Computed values

RPBE on rescaled r2SCAN geometries run on Cu in Fm3̄m, cubic, Mn-C pair (Mn on Cu's site and interstitial C), 108-site cell, d_pair = 1.86 Å, 4 host neighbors in common, CN(C–Cu) = 5 (remark: not checked against measurements) finished: binding energy (positive for attraction) = 0.550 eV